SnSi3 (R3m) by GFN1-xTB (tight binding) => atomic volume 24.1 Å^3/atom
PbRu3O8 (Cmmm) by GFN1-xTB (tight binding) => VRH shear modulus G 36.86 GPa, E_VRH 96.50 GPa
cubic Bi₃Ba (Pm3̄m, #221) by LDA => atomic volume 31.6 Å^3/atom
tetragonal Al₂CoMn (P4/mmm, #123), (110) in-plane biaxial strain of +1.2% by optB88-vdW => calculated band gap Eg 0.00 eV
Sc₂SeTe₂, sheet, uniaxial strain εyy = +2.4%, y in-plane and ⊥ shortest lattice vector by PBEsol => ionization energy 5.31 eV
body-centered cubic Ti by revPBE => DOS within ~0.2 eV of EF 2.388 states/eV per atom, mean Fermi velocity ⟨vF⟩ 2.840 10⁵ m/s, structural energy difference ΔE relative to the fcc phase 57.91 meV per atom
trigonal Al₁₀WTa (P312, #149) by PBEsol => atomic volume 15.5 Å^3/atom
rhombohedral InGaN₂ (R3̄m, #166), (0001) in-plane biaxial strain of -1.2% by PBEsol => a-axis length 3.100 Å, c 15.54 Å, D_calc 8.185 g/cm³, average nearest-neighbour interatomic distance 2.175 Å, minimum first-shell coordination distance d_min of In 2.286 Å, longest In–X distance (X = first-shell neighbor) 2.286 Å